Calculated properties

Formula, Symmetry, System, measured, Functional, Result
trigonal Sc₂InGaO₆, #164, pressure: 3 GPa, -, DFT (PBEsol), lowest optical phonon frequency at Γ (imaginary shown as negative) 70.18 cm⁻¹
InBiTa2O8, P-1, -0.8% biaxial strain in the (001) plane, -, MACE-MPA-0 (machine-learned potential), volume per atom 13.1 Å³/atom
CaSnTe2, P4/mmm, -1.5% biaxial strain in the (001) plane, -, DFT-LDA, strain energy per atom 6.054 meV atom⁻¹; average in-plane stress (tensile positive) -2.180 GPa
rhombohedral MgPb₄Se₅, #160, -, -, GW (G0W0@r2SCAN), calculated direct band gap 1.704 eV
monoclinic Li₃H₃I₂ClBr₃, #8, -, -, HSE06+BSE, binding energy of the first direct exciton 1.462 eV; lowest bright exciton energy 4.038 eV; refractive index n at 589 nm with electron-hole interaction 1.939
hexagonal barium dichloride (BaCl₂), #189, -, "a = 8.113, c = 4.675 Å (hexagonal); BaCl2 (Pnma): density = 3.9 g/cm³ (given as relative density)", DFT (r2SCAN), mass per unit volume 3.914 g cm⁻³; average nearest-neighbour interatomic distance 3.157 Å; lattice parameter a 8.105 Å; cell parameter along the c axis 4.658 Å; mean bond length at the Cl site for 4-fold coordination 3.229 Å
monoclinic Rb₂TeO₂F₄, #12, -, -, hybrid DFT (HSE06), calculated energy band gap 5.14 eV
orthorhombic CaO₄Br₂, #68, -, -, BLYP+D3(BJ), formation energy -1.02 eV atom⁻¹